DFT results

| compound | symmetry | case | method | remark | conduction-band effective mass [m_0] | measured |
|---|---|---|---|---|---|---|
| rocksalt SrTe | Fm$\bar{3}$m | under 1 GPa | DFT (PBE) | - | 0.35 | - |
| F1 Li1 | Fm$\bar{3}$m | - | DFT (PBEsol) | - | 0.89 | - |
| Be1 S2 Zn1 | P3m1 | uniaxial strain ε = -2% along [0001] | DFT-LDA | - | 0.44 | - |
| GeSiC2 | R3m | +1.6% biaxial strain in the (0001) plane | DFT (PBEsol) | - | 0.31 | - |
| ordered Sn$_{0.75}$Si$_{0.25}$O$_2$ | Immm | - | DFT (r2SCAN) | - | 0.24 | - |
| rocksalt BaTe | Fm$\bar{3}$m | ε$_{biax}$ = +1% in the (110) plane | DFT-LDA | doubtful | 0.34 | - |
| B1 Sb1 | F$\bar{4}$3m | - | DFT (PBEsol) | doubtful: the k-points may have missed a band edge, or a crossing of bands | 0.33 | - |
| CuAu-ordered Ga$_{0.5}$Al$_{0.5}$As | - | - | DFT (PBEsol) | doubtful | 0.08 | - |
| cubic ZnSe | - | uniaxial strain ε = +1% along [001] | DFT-LDA | - | 0.08 | unstrained ZnSe (cubic, F-43m): electron mass 0.17 m_e |
| C4 Si3 Ti1 | P$\bar{4}$m2 | - | DFT-LDA | doubtful | 0.38 | - |
| cassiterite (SnO$_2$) | - | under 1.5 GPa | GLLB-SC | - | 0.25 | SnO2 (P42/mnm) at ambient pressure: electron mass 0.3 m_e (density-of-states) |
| ordered Sc$_{0.5}$Al$_{0.5}$N | P$\bar{4}$m2 | - | DFT-LDA | - | 0.62 | - |